Calculations on the (100) surface of FeCoNi (Imm2, No. 44) (d<sub>slab</sub> = 6.2 Å) with DFT-PBE yield a magnetization M of 1.7 μB per atom.
With LAK, we obtain for ZrTiN<sub>2</sub> (R-3m, No. 166) a N(E) within ~0.4 eV of E<sub>F</sub> of 0.379 states/eV per atom.